First-principles data

initially bare TiN(100), after adsorbing 2.8 H per nm², 0.71 nm² cell | rev-vdW-DF2//r2SCAN+rVV10 | work function: 4.70 eV | change in work function from the unmodified surface: 1.52 eV
pseudomorphic Pd on Al(110), 2 monolayers | r2SCAN+rVV10 | work function: 4.50 eV | shortest distance from the first layer to substrate Al: 2.46 Å | magnitude of the top layer's Hirshfeld spin moment per atom: 0.00 μB | top layer's d-band centre relative to the Fermi level: -1.85 eV
Ta in Im-3m, substrate-free layer, 0.67 nm thick, parallel to the (111) plane, 7-layer slab | RPBE on rescaled r2SCAN geometries (remark: this method missed its lab check on elements' work functions) | work function: 3.62 eV
acac-covered Cu(111), 0.9 nm² cell, acac: acetylacetonate | rev-vdW-DF2 | work function (4.4 per nm²): 3.51 eV | mean Bader charge per adsorbate (4.4 per nm²): -0.68 e | work function (5.5 per nm²): 4.73 eV | mean Bader charge per adsorbate (5.5 per nm²): -0.59 e
Co1 Si2 in Fm-3m, substrate-free layer, 0.38 nm thick, parallel to the (110) plane, 2-layer slab | DFT-r2SCAN (remark: this method missed its lab check on elements' work functions) | work function: 4.88 eV
Al2 Cu1 in I4/mcm, freestanding [100]-oriented nanowire, 1 nm in diameter,, 33-atom Al22Cu11 repeat unit | RPBE on rescaled r2SCAN geometries (remark: this method missed its lab check on elements' work functions; partly reconstructed from the ideal cut) | work function: 4.31 eV
NH2 adlayer on the Si-terminated Mo3Si (110) facet, in-plane cell area 1.35 nm² | rev-vdW-DF2 (remark: the surface itself rearranges; at best metastable in rev-vdW-DF2) | work function (15.5 per nm²): 2.43 eV | mean Bader charge per adsorbate (15.5 per nm²): -0.73 e
Ni1 Si1 in Pnma, substrate-free layer, 0.84 nm thick, parallel to the (001) plane, slab of 12 atomic layers cleaved to leave Si 0.59 Å above the underlying Ni plane on each face | RPBE on rescaled r2SCAN geometries (remark: this method missed its lab check on elements' work functions) | work function: 4.38 eV